Simulation summary

Q: What does transition-state theory on ωB97M-V//r2SCAN+rVV10 give for the reaction OH* + aniline → NHPh* + H2O on (OH + H)/Si(100)-(2×1) (1 OH and 1 H per dimer, all OH on the same side of the row) (supercell area 1.18 nm², p_gas = 10 Pa) (remark: not checked against measurements; with estimated vibrations)?
A: The −kB d ln k_des/d(1/T) of the gaseous product at 250 °C is 0.55 eV and the base-10 logarithm of the product desorption rate constant in s⁻¹ at 250 °C is 11.3.

Q: What does HSE06 hybrid DFT give for N_O in amorphous In-Ga-Zn-O (In:Ga:Zn = 1:2:1) (oxygen site, nearest neighbors in the defect-free cell: Zn 1.99 Å, In 2.16 Å, Ga 2.18 Å, In 2.23 Å) (remark: a learned potential made the glass; not checked against measurements, and a related check on crystals missed; a single hole may be bound too weakly; one site in one model)?
A: The effective U of the defect is 1.44 eV.